Calculated properties

chd* → cyclo[CH2CHCHCHCHCH]* + H* over molybdenum (110) precovered with 10.7 fluorine atoms per nm², 1.12 nm² cell, chd: 1,3-cyclohexadiene by harmonic transition-state theory on r²SCAN+rVV10//rev-vdW-DF2 (remark: the same calculation in rev-vdW-DF2 missed its lab check on clean surfaces' barriers; the layer has a lower arrangement that the search missed; the layer rearranges into a higher form than its reference, and a lower one may exist; any barrier to entering the layer is left out; may be too fast, as any rise to the separated fragments isn't counted) → log10 of the reactive uptake coefficient at 300 °C, excluding site blocking by the layer 0.0
HCHO* → HCO* + H* on Ru(0001) already carrying 9.8 × 10¹⁴ CO/cm², cell cross-section 1.02 nm^2 by harmonic transition-state theory on optB88-vdW//rev-vdW-DF2 (remark: the same calculation in rev-vdW-DF2 missed its lab check on clean surfaces' barriers; any barrier to entering the layer is left out) → log10 of the reactive uptake coefficient at 300 °C, excluding site blocking by the layer 0.0